Within r²SCAN, the (110) surface of HfZn (space group Pm-3m) is found to have an E_vac − E_F of 4.29 eV.
Within r2SCAN+rVV10, the (001) facet of HfAu3 (space group Pmmn) is found to have an E_vac − E_F of 4.69 eV.
The (111) facet of Tb2PdAg (space group Fm-3m) was studied in r²SCAN, where its E_vac − E_F equals 3.03 eV.
The (100) surface of Zr4Co2In5 (space group P2/m) (no spin) was studied in GGA-PBEsol, where its E_vac − E_F equals 4.46 eV.